{"compound": "CrCo2", "space_group": "Cmcm", "system": "(001) surface, 9.8 Å slab", "method": "DFT (r2SCAN)", "remark": "doubtful", "net magnetization [μB per atom]": 0.27}
{"compound": "Rh2Ni", "space_group": "P-3m1", "system": "(10-10) surface, 6.8 Å slab", "method": "DFT-PBEsol", "net magnetization [μB per atom]": 0.27}
{"compound": "Pt8Ni", "space_group": "I4/mmm", "system": "(100) surface, 4.1 Å slab", "method": "hybrid DFT (HSE06)", "net magnetization [μB per atom]": 0.69}
{"compound": "Co2Cu2Al", "space_group": "I4/mmm", "system": "(001) surface, 14.2 Å slab", "method": "hybrid DFT (HSE06)", "remark": "doubtful: the cells may be in different spin or electronic states, so their differences needn't come from the stated change", "net magnetization [μB per atom]": 0.62}
{"compound": "KReCl4F2", "space_group": "I4/mmm", "method": "DFT (r2SCAN)", "net magnetization [μB per atom]": 0.25}
{"compound": "FeSb2O6", "space_group": "P42/mnm", "system": "(100) surface, 4.7 Å slab", "method": "HISS", "net magnetization [μB per atom]": 0.44}
{"compound": "Fe3Pt2Ni", "space_group": "C2/m", "method": "HSE12s", "net magnetization [μB per atom]": 1.95}
{"compound": "Tl2MnSnTe4", "space_group": "I-42m", "system": "(100) surface, 12.6 Å film", "method": "optB88-vdW", "remark": "not the ground state", "net magnetization [μB per atom]": 0.62}
{"compound": "CeHg3", "space_group": "P63/mmc", "method": "DFT (LDA)", "net magnetization [μB per atom]": 0.19}
{"compound": "Mn3Fe", "space_group": "I4/mmm", "system": "(100) surface, 7.0 Å slab", "method": "DFT-PBEsol", "remark": "doubtful", "net magnetization [μB per atom]": 1.04}
{"compound": "Co7Cu", "space_group": "Imm2", "method": "DFT (r2SCAN)", "net magnetization [μB per atom]": 1.57}
{"compound": "MnCu3Te4", "space_group": "P-43m", "method": "AM05", "net magnetization [μB per atom]": 0.27}
{"compound": "Co", "space_group": "P6/mmm", "system": "(11-20) surface, 9.7 Å film", "method": "DFT (r2SCAN)", "net magnetization [μB per atom]": 1.79}
{"compound": "BaRuZnP", "system": "slab model of the (100) surface, roughly 8 angstroms thick, using the ordered phase's crystallographic axes, outermost ruthenium atoms replaced by iron", "method": "DFT-PBEsol", "net magnetization [μB per atom]": 0.13}
{"compound": "MnPdNi3", "space_group": "C2", "method": "DFT (r2SCAN)", "net magnetization [μB per atom]": 1.25}
{"compound": "terbium oxytelluride", "space_group": "I4/mmm", "method": "hybrid DFT (HSE06)", "net magnetization [μB per atom]": 2.40}
{"compound": "americium oxychloride", "space_group": "P4/nmm", "system": "(100) surface, 9.9 Å slab", "method": "PBEsol+U", "net magnetization [μB per atom]": 2.00}
{"compound": "FeBi2F8", "space_group": "C2/m", "system": "(010) surface, 7.3 Å slab", "method": "DFT (r2SCAN)", "net magnetization [μB per atom]": 0.36}
{"compound": "Rb2RhF6", "space_group": "P-3m1", "system": "(11-20) surface, 8.8 Å slab", "method": "DFT (r2SCAN)", "net magnetization [μB per atom]": 0.11}
{"compound": "Hf2CoN2", "space_group": "Fmmm", "method": "MS1", "remark": "doubtful: the run may have ended in a false, metastable or unconverged electronic or spin state", "net magnetization [μB per atom]": 0.00}
{"compound": "CoNi3Cu2", "space_group": "P4mm", "system": "(110) surface, 7.0 Å slab", "method": "r²SCAN+rVV10", "net magnetization [μB per atom]": 0.68}
{"compound": "vanadium(III) chloride", "space_group": "P-31m", "method": "r²SCAN+D3(BJ)", "net magnetization [μB per atom]": 0.50}
{"compound": "WCo5Pt6", "space_group": "Cmmm", "method": "hybrid DFT (HSE06)", "net magnetization [μB per atom]": 0.94}
{"compound": "RhCoZnSn", "space_group": "F-43m", "system": "(110) surface, 4.3 Å slab", "method": "HISS", "net magnetization [μB per atom]": 0.59}
{"compound": "dicobalt germanide", "system": "slab model of the (100) surface, ~7 Å thick, outermost Co replaced by Pt", "method": "DFT-PBEsol", "net magnetization [μB per atom]": 0.47}
{"compound": "TaFeSi", "space_group": "Pnma", "system": "(100) surface, 12.2 Å slab", "method": "DFT (r2SCAN)", "remark": "doubtful", "net magnetization [μB per atom]": 0.16}
{"compound": "FeCo3", "space_group": "I4/mmm", "system": "(100) surface, 7.0 Å slab", "method": "DFT (r2SCAN)", "net magnetization [μB per atom]": 2.13}
{"compound": "MgMnGe", "space_group": "P4/nmm", "system": "(100) surface, 7.7 Å slab", "method": "r²SCAN+rVV10", "net magnetization [μB per atom]": 1.10}
{"compound": "potassium chromium disulfide", "space_group": "P-3m1", "system": "(10-10) surface, 9.3 Å slab", "method": "DFT (r2SCAN)", "net magnetization [μB per atom]": 0.75}
{"compound": "Fe2Co3", "system": "slab model of the (0001) surface, slab thickness ca. 8 Å, Miller indices {111} referred to the underlying cubic lattice", "method": "DFT (LDA)", "net magnetization [μB per atom]": 2.06}
{"compound": "MnGeTe3", "space_group": "R-3", "method": "r²SCAN+rVV10", "net magnetization [μB per atom]": 0.80}
{"compound": "Rb2PuCl6", "space_group": "P-3m1", "system": "(10-10) surface, 18.8 Å slab", "method": "DFT (r2SCAN)", "net magnetization [μB per atom]": 0.44}